| compound | space group | case | theory | remark | result | experiment |
|---|---|---|---|---|---|---|
| rhombohedral SnSi8C | R3m | - | rev-vdW-DF2 | - | average DOS within approximately ±0.2 eV of the Fermi level 0.097 states/eV per atom | - |
| MgZn4S3Se2 | R3m | - | PBEsol | - | E_form -0.84 eV/atom | - |
| cubic Ca2TiPbO6 | Fm-3m | - | PBEsol | without LO-TO splitting | highest phonon wavenumber at q = 0 (without LO–TO splitting) 836 cm^-1 | - |
| tetragonal YCuAl5 | P4/mmm | - | LAK | doubtful: it includes the strain energy of another functional's geometry | E_form -0.25 eV/atom | - |
| monoclinic Na2NiZnO4 | P2/m | uniaxially strained by -1.2% along [100] | r2SCAN+rVV10 | - | average DOS within approximately ±0.2 eV of the Fermi level 0.280 states/eV per atom; E_strained − E_unstrained 0.990 meV per atom; uniaxial stress (tension positive) -2.562 GPa | - |
| BaSrCaMoO6 | F-43m | - | HSE06+BSE | - | Eb^exc of the direct-exciton ground state 1.134 eV | - |
| tetragonal tin diselenide | I-42d | uniaxially strained by -4.5% along [110], zero transverse strain | GLLB-SC | - | calculated minimum direct energy gap 2.580 eV | unstrained SnSe2 (CdI2 type (C6), P-3m1): smallest direct gap = 1.62 eV (direct transition, optical absorption) |
| tetragonal WPt4 | I4/m | - | PBEsol | - | cell volume per atom 15.0 Å³ per atom | - |
| Cu3Ag | I4/mmm | - | HSEsol | - | cell volume per atom 12.9 Å³ per atom | - |
| tetragonal RbLiMgSe2 | I-4m2 | - | r2SCAN+D3(BJ)-ATM | - | relative permittivity εr (electronic contribution, averaged over directions) 3.893; mean long-wavelength refractive index 1.973; refractive index difference ne − no -0.074 | - |
| monoclinic CaSnP2O8 | C2/m | - | r²SCAN | - | E_form -2.55 eV/atom | - |
| rhombohedral SrAuNiZn | R3m | - | r²SCAN | - | average DOS within approximately ±0.2 eV of the Fermi level 0.550 states/eV per atom; mean magnitude of the group velocity on the Fermi surface 4.852 10⁵ m/s; unscreened plasma energy averaged over polarisation directions 4.414 eV; intraband plasma frequency ωp (E ∥ ab) 5.136 eV; bare c-axis plasma frequency ωp,c 2.389 eV; product of resistivity and electron mean free path, averaged over directions 14.49 10⁻¹⁶ Ω m² | - |
| rhombohedral Ge2BiSbTe5 | R3m | - | r2SCAN+rVV10 | - | E_form -0.11 eV/atom | - |
| BaPtF | R-3m | - | r2SCAN+rVV10 | doubtful: it includes the strain energy of another functional's geometry | E_form -2.47 eV/atom | - |
| SrCaO2 | I41/amd | -1.5% uniaxial strain along [110] | r2SCAN+D3(BJ)-ATM | - | lowest optical phonon frequency at Γ (imaginary shown as negative) 139.2 cm^-1; relative permittivity εr (electronic contribution, averaged over directions) 3.535; mean long-wavelength refractive index 1.880 | - |
| orthorhombic Ca3SeC3 | Cmmm | - | PBEsol | - | lowest optical phonon frequency at Γ (imaginary shown as negative) 46.77 cm^-1 | - |